## bare Ru(0001), ordered monolayer of the sulfonic acid C8H18O3S (R-SO3H → RSO3* + ½ H2, R = octyl), 3.17 molecules per nm², 1 per cell
r2SCAN+rVV10 on rev-vdW-DF2 geometries results
remark: this kind of calculation missed its lab check; such changes were mostly too negative
change in work function on coating: -2.50 eV

## pristine m-WO3(001), ordered monolayer of the sulfonic acid C6H6O3S (R-SO3H → RSO3* + H*, R = phenyl, H* on a surface anion), 1.84 molecules per nm², 1 per cell
rev-vdW-DF2 results
remark: this kind of calculation missed its lab check; such changes were mostly too negative; protons moved, so the layer isn't quite the equation's product
change in work function on coating (the step in the vacuum level, with no band bending): -1.44 eV

## pristine α-Al2O3(0001), ordered monolayer of the alcohol C18H38O (R-OH → RO* + H*, R = octadecyl, H* on a surface anion), 3.41 molecules per nm², 2 per cell
rev-vdW-DF2 results
remark: this kind of calculation missed its lab check; such changes were mostly too negative
change in work function on coating (the step in the vacuum level, with no band bending): 0.25 eV

## clean Cu2O(111), ordered monolayer of the phosphonic acid C12H24F3O3P (R-PO(OH)2 → RPO3H* + H*, R = 12,12,12-trifluorododecyl, H* on a surface anion), 3.23 molecules per nm², 1 per cell
r2SCAN+rVV10 on rev-vdW-DF2 geometries results
remark: this kind of calculation missed its lab check; such changes were mostly too negative; a non-stoichiometric surface may be more stable; includes a rearrangement of the surface
change in work function on coating (the step in the vacuum level, with no band bending): 0.03 eV

## pristine (101) face of TiO2 in the anatase structure, ordered monolayer of the carboxylic acid C3H6O2 (R-COOH → RCOO* + H*, R = ethyl, H* on a surface anion), 5.17 molecules per nm², 2 per cell
rev-vdW-DF2 results
remark: this kind of calculation missed its lab check; such changes were mostly too negative; protons moved, so the layer isn't quite the equation's product
change in work function on coating (the step in the vacuum level, with no band bending): -1.74 eV

## bare Cu(111), ordered monolayer of the carboxylic acid C9H18O2 (R-COOH → RCOO* + ½ H2, R = octyl), 5.21 molecules per nm², 2 per cell
BEEF-vdW on rev-vdW-DF2 geometries results
remark: this kind of calculation missed its lab check; such changes were mostly too negative
change in work function on coating: -0.87 eV

## pristine W(110), ordered monolayer of the amine C12H27N (R-NH2 → RNH2*, R = dodecyl), 4.72 molecules per nm², 1 per cell
r2SCAN+rVV10 on rev-vdW-DF2 geometries results
remark: this kind of calculation missed its lab check; such changes were mostly too negative
change in work function on coating: -3.14 eV

## (0001) plane of low quartz (α-SiO2) with a silanol number of 9.7 OH/nm² (all geminal), ordered monolayer of the silanetriol C12H12O3Si (O-H* + R-Si(OH)3 → O-Si(OH)2R* + H2O, R = biphenyl-4-yl), 4.87 molecules per nm², 2 per cell
BEEF-vdW on rev-vdW-DF2 geometries results
remark: this kind of calculation missed its lab check; such changes were mostly too negative; the silanes aren't cross-linked; includes a rearrangement of the surface
change in work function on coating (the step in the vacuum level, with no band bending): -1.69 eV